Calculated properties

* SrH$_{2}$S$_{2}$ in P$\bar{3}$m1, 2D sheet, 4 layers: HSE06+D3 IP 5.97 eV
* BaAgBi in P4/nmm, (100) surface, 12.4 Å film: HISS+SOC IP 3.24 eV
* MgI2 in R-3m, sheet, 2 layers: rVV10 IP 6.47 eV
* In3GaAs4 in P3m1, (11-20) surface, 6.3 Å film: HSE06 IP 5.64 eV
* MgZn$_{4}$Se$_{5}$ in I$\bar{4}$, (100) surface, 9.0 Å film: r²SCAN IP 5.96 eV
* HgZn$_{2}$S$_{3}$ in Imm2, (100) surface, 7.8 Å film: N12-SX IP 6.42 eV
* CaMgGe in Pnma, (001) surface, 4.1 Å film: HSEsol+SOC IP 2.79 eV
* InGa$_{3}$Al$_{2}$P$_{6}$ in C2, (100) surface, 11.7 Å film: r²SCAN IP 5.70 eV